DFT results

formula	symmetry	case	method	remark	result
beta-silicon nitride	#176	Tc at the Si position, charge -1, atom: N with 2 Si at 1.68 to 1.69 Å and 1 Tc at 1.88 Å, 1.9 Å from the defect	HSE06 ΔSCF on r²SCAN geometries	such values missed their lab check	N 1s BE shift referenced to the same crystallographic site in the pristine host -1.09 eV; ΔEB(N 1s) relative to the perfect-crystal N site average -1.39 eV
low-cristobalite SiO2 (101) facet carrying trimethylsilyloxy groups at 2.4/nm² and OH at 2.4/nm²	-	N atom (in N2O; bonded to N and O) of reacted N2O (turned into CH3N2O (with CH3 from the slab, on Si)), surface concentration Γ = 0.61 nm⁻²	HSE06 ΔSCF on r²SCAN+rVV10 geometries	not checked against measurements; one of several forms of this termination; other products may be lower	core-level N 1s binding-energy shift (relative to N bonded to N and O in gaseous N2O) -5.84 eV